Crystal & Case & Theory & Remark & Atoms-in-molecules (AIM) charge on F in the ground state [e] & Q$_{Bader}$ of F (final state, incl. core-hole charge) [e] & Increase in the adsorbate's Bader electron population with the core hole (an overestimate of the charge transfer) \\
\hline
ruthenium (0001) bearing a complete H adlayer in the fcc positions & F atom (bonded to C) of intact adsorbed CF, coverage 0.99 per nm² & r2SCAN on r2SCAN+rVV10 geometries & at best metastable, as a reacted form is lower; a bond of the surface opens & -0.65 & 0.01 & 0.77 \\